Q: What does WC give for Zn3TlInSe6 in #146?
A: The formation energy is -0.48 eV/atom.